Simulation summary

According to r2SCAN+rVV10, a surface O atom (bonded to Ir, and to C of the adsorbate; 0.8 Å above the adsorbate-free surface's top heavy atom) beside intact adsorbed aniline on Ir(111)-(2×2)-O (θ = 1/4, fcc sites) (adsorbate coverage of 0.98 per nm²) (remark: a bond of the surface opens) has a bonded O–Ir distance of 2.02 Å and a length of the O-C bond to the adsorbed species of 1.39 Å.